First-principles data

At the MACE-MPA-0 (machine-learned potential) level, TaSi3C4 (space group P3m1) shows a ΔH_f of -0.1 eV per atom. According to HSE06, cubic HfPtRhIn (space group F-43m) (remark: without LO-TO splitting) has a highest-frequency Γ mode without LO–TO splitting of 161 cm⁻¹.